DFT results

rigid-ion Morse (force field) predicts that O3SrTi (P4mm) has an energy relative to the Pm-3m phase of 0.00 meV atom⁻¹. DFT (PBEsol) gives beta-tin Si (I41/amd) (remark: doubtful) an energy relative to the Pm-3m phase of -63.50 meV atom⁻¹.